{"formula": "amorphous Si80B20 oxynitride with 40% N", "xc": "r²SCAN+rVV10", "remark": "a learned potential made the glass", "density [g/cm³]": 2.539, "E [GPa]": 129, "average cation CN": 3.79, "mean bond length [Å]": 1.638, "per-atom formation energy [eV per atom]": -2.05}
{"formula": "amorphous Sb30P9Se61", "xc": "r²SCAN+rVV10", "remark": "a learned potential made the glass", "density [g/cm³]": 4.874, "E [GPa]": 18.8, "mean bond length [Å]": 2.561, "per-atom formation energy [eV per atom]": -0.140}
{"formula": "melt-quenched amorphous AsTeS (atomic ratio As:Te:S = 16:50:34)", "xc": "r²SCAN+rVV10", "remark": "a learned potential made the glass", "density [g/cm³]": 4.599, "E [GPa]": 15.8, "average coordination number": 2.26, "mean bond length [Å]": 2.530, "per-atom formation energy [eV per atom]": 0.0659}
{"formula": "melt-quenched amorphous SnGeAsS (atomic ratio Sn:Ge:As:S = 6:50:13:31)", "xc": "r²SCAN+rVV10", "remark": "a learned potential made the glass", "density [g/cm³]": 4.450, "E [GPa]": 47.5, "average coordination number": 3.28, "mean bond length [Å]": 2.457, "per-atom formation energy [eV per atom]": -0.0665}
{"formula": "melt-quenched amorphous Si–B–O–N (31.7 at.% Si, 7.9 at.% B, 30.2 at.% O and 30.2 at.% N)", "xc": "r²SCAN+rVV10", "remark": "a learned potential made the glass", "density [g/cm³]": 2.551, "E [GPa]": 140, "average cation CN": 3.76, "mean bond length [Å]": 1.651, "per-atom formation energy [eV per atom]": -1.83}
{"formula": "melt-quenched amorphous Si–Al–O (26.1 at.% Si, 8.7 at.% Al and 65.2 at.% O)", "xc": "r²SCAN+rVV10", "remark": "a learned potential made the glass", "density [g/cm³]": 2.300, "E [GPa]": 70.9, "average cation CN": 4.00, "mean bond length [Å]": 1.648, "per-atom formation energy [eV per atom]": -2.99}
{"formula": "melt-quenched amorphous SnGeSbSe (atomic ratio Sn:Ge:Sb:Se = 8:20:42:30)", "xc": "r²SCAN+rVV10", "remark": "a learned potential made the glass", "density [g/cm³]": 5.633, "E [GPa]": 32.6, "average coordination number": 3.08, "mean bond length [Å]": 2.714, "per-atom formation energy [eV per atom]": -0.0409}
{"formula": "melt-quenched amorphous SbTeS (atomic ratio Sb:Te:S = 35:27:38)", "xc": "r²SCAN+rVV10", "remark": "a learned potential made the glass", "density [g/cm³]": 4.877, "E [GPa]": 21.9, "mean bond length [Å]": 2.642, "per-atom formation energy [eV per atom]": -0.115}
{"formula": "melt-quenched amorphous AsSbTeSe", "xc": "r²SCAN+rVV10", "remark": "a learned potential made the glass", "density [g/cm³]": 5.414, "E [GPa]": 22.5, "average coordination number": 2.62, "mean bond length [Å]": 2.669, "per-atom formation energy [eV per atom]": -0.0217}
{"formula": "melt-quenched amorphous GeTe (atomic ratio Ge:Te = 31:69)", "xc": "r²SCAN+rVV10", "remark": "a learned potential made the glass", "density [g/cm³]": 5.396, "E [GPa]": 20.8, "average coordination number": 2.67, "mean bond length [Å]": 2.676, "per-atom formation energy [eV per atom]": 0.0605}
{"formula": "melt-quenched amorphous La–Ti–Zr–O (18.2 at.% La, 15.3 at.% Ti, 2.9 at.% Zr and 63.6 at.% O)", "xc": "r²SCAN+rVV10", "remark": "a learned potential made the glass", "density [g/cm³]": 5.346, "E [GPa]": 97.7, "average cation CN": 6.51, "mean bond length [Å]": 2.283, "per-atom formation energy [eV per atom]": -3.62}
{"formula": "a-FeCoB (atomic ratio Fe:Co:B = 57:30:13)", "xc": "r2SCAN", "remark": "a learned potential made the glass", "density [g/cm³]": 7.794, "average coordination number": 12.4, "mean bond length [Å]": 2.500, "per-atom formation energy [eV per atom]": 0.0407}
{"formula": "melt-quenched amorphous GeSbTeS (atomic ratio Ge:Sb:Te:S = 18:26:9:47)", "xc": "r²SCAN+rVV10", "remark": "a learned potential made the glass", "density [g/cm³]": 4.160, "E [GPa]": 22.0, "average coordination number": 2.65, "mean bond length [Å]": 2.481, "per-atom formation energy [eV per atom]": -0.165}
{"formula": "a-FeCoB (atomic ratio Fe:Co:B = 59:20:21)", "xc": "r2SCAN", "remark": "a learned potential made the glass", "density [g/cm³]": 7.533, "average coordination number": 12.1, "mean bond length [Å]": 2.455, "per-atom formation energy [eV per atom]": 0.0142}
{"formula": "melt-quenched amorphous Zn–Ga–W–O (34.1 at.% Zn, 9.1 at.% Ga, 2.3 at.% W and 54.5 at.% O)", "xc": "r²SCAN+rVV10", "remark": "a learned potential made the glass", "density [g/cm³]": 5.624, "E [GPa]": 89.1, "average cation CN": 4.26, "mean bond length [Å]": 1.953, "per-atom formation energy [eV per atom]": -1.72}
{"formula": "amorphous Co59B21W14Ta6", "xc": "r2SCAN", "remark": "a learned potential made the glass", "density [g/cm³]": 11.37, "average coordination number": 11.8, "mean bond length [Å]": 2.470, "per-atom formation energy [eV per atom]": 0.0577}
{"formula": "amorphous As27Ge18Se28.1Te26.9", "xc": "a learned potential", "density [g/cm³]": 4.684, "number density [atoms/nm³]": 31.40, "average coordination number": 2.667}
{"formula": "melt-quenched amorphous Ta–Bi–La–Ge–O (18.2 at.% Ta, 8.8 at.% Bi, 3.9 at.% La, 1.6 at.% Ge and 67.6 at.% O)", "xc": "r²SCAN+rVV10", "remark": "a learned potential made the glass", "density [g/cm³]": 7.882, "E [GPa]": 83.8, "average cation CN": 5.98, "mean bond length [Å]": 2.147, "per-atom formation energy [eV per atom]": -2.72}
{"formula": "melt-quenched amorphous Si–Al–O–N (26.5 at.% Si, 13.6 at.% Al, 32.9 at.% O and 27 at.% N)", "xc": "r²SCAN+rVV10", "remark": "a learned potential made the glass", "density [g/cm³]": 2.910, "E [GPa]": 171, "average cation CN": 4.09, "mean bond length [Å]": 1.741, "per-atom formation energy [eV per atom]": -2.11}
{"formula": "melt-quenched amorphous Sr–Al–Si–O (21.2 at.% Sr, 12.3 at.% Al, 8.9 at.% Si and 57.5 at.% O)", "xc": "a learned potential", "density [g/cm³]": 3.670, "number density [atoms/nm³]": 65.69, "average cation coordination": 5.366}
{"formula": "amorphous Fe76Co13Ta11", "xc": "r2SCAN", "remark": "a learned potential made the glass", "density [g/cm³]": 9.284, "average coordination number": 12.7, "mean bond length [Å]": 2.624, "per-atom formation energy [eV per atom]": 0.107}
{"formula": "amorphous Si93La7 oxynitride with 92% N", "xc": "r²SCAN+rVV10", "remark": "a learned potential made the glass", "density [g/cm³]": 3.386, "E [GPa]": 232, "average cation CN": 4.27, "mean bond length [Å]": 1.849, "per-atom formation energy [eV per atom]": -1.28}
{"formula": "a-FeNbB (atomic ratio Fe:Nb:B = 63:13:24)", "xc": "r2SCAN", "remark": "a learned potential made the glass", "density [g/cm³]": 7.463, "mean bond length [Å]": 2.499, "per-atom formation energy [eV per atom]": -0.00825}
{"formula": "melt-quenched amorphous Ti–Nb–O (28.8 at.% Ti, 3.9 at.% Nb and 67.3 at.% O)", "xc": "r²SCAN+rVV10", "remark": "a learned potential made the glass", "density [g/cm³]": 4.005, "E [GPa]": 107, "average cation CN": 5.56, "mean bond length [Å]": 1.935, "per-atom formation energy [eV per atom]": -3.22}
{"formula": "melt-quenched amorphous B–Al–Y–O (20 at.% B, 11.6 at.% Al, 8.4 at.% Y and 60 at.% O)", "xc": "r²SCAN+rVV10", "remark": "a learned potential made the glass", "density [g/cm³]": 3.217, "E [GPa]": 90.5, "average cation CN": 4.39, "mean bond length [Å]": 1.832, "per-atom formation energy [eV per atom]": -3.04}
{"formula": "melt-quenched amorphous Si–B–P–O (17.5 at.% Si, 14 at.% B, 3.5 at.% P and 64.9 at.% O)", "xc": "r²SCAN+rVV10", "remark": "a learned potential made the glass", "density [g/cm³]": 2.115, "E [GPa]": 50.6, "average cation CN": 3.63, "mean bond length [Å]": 1.527, "per-atom formation energy [eV per atom]": -2.71}
{"formula": "melt-quenched amorphous Ta–La–Hf–O (12.3 at.% Ta, 12 at.% La, 9 at.% Hf and 66.7 at.% O)", "xc": "r²SCAN+rVV10", "remark": "a learned potential made the glass", "density [g/cm³]": 7.736, "E [GPa]": 100, "average cation CN": 6.47, "mean bond length [Å]": 2.228, "per-atom formation energy [eV per atom]": -3.52}
{"formula": "melt-quenched amorphous AgGeS (atomic ratio Ag:Ge:S = 15:27:58)", "xc": "r²SCAN+rVV10", "remark": "a learned potential made the glass", "density [g/cm³]": 3.860, "E [GPa]": 28.7, "average coordination number": 3.23, "mean bond length [Å]": 2.377, "per-atom formation energy [eV per atom]": -0.215}
{"formula": "amorphous Sb24Ge20S56", "xc": "a learned potential", "density [g/cm³]": 3.676, "number density [atoms/nm³]": 35.88, "average coordination number": 2.675}
{"formula": "melt-quenched amorphous Ga–Ge–W–Si–O (16.9 at.% Ga, 6.8 at.% Ge, 6.8 at.% W, 3.4 at.% Si and 66.1 at.% O)", "xc": "r²SCAN+rVV10", "remark": "a learned potential made the glass", "density [g/cm³]": 4.718, "E [GPa]": 60.4, "average cation CN": 4.51, "mean bond length [Å]": 1.828, "per-atom formation energy [eV per atom]": -2.07}
{"formula": "a-CoZrB (atomic ratio Co:Zr:B = 71:7:22)", "xc": "r2SCAN", "remark": "a learned potential made the glass", "density [g/cm³]": 8.093, "average coordination number": 12.0, "mean bond length [Å]": 2.444, "per-atom formation energy [eV per atom]": -0.0569}
{"formula": "a-FeCoNiB (atomic ratio Fe:Co:Ni:B = 68:14:8:10)", "xc": "r2SCAN", "remark": "a learned potential made the glass", "density [g/cm³]": 7.750, "average coordination number": 12.5, "mean bond length [Å]": 2.518, "per-atom formation energy [eV per atom]": 0.0583}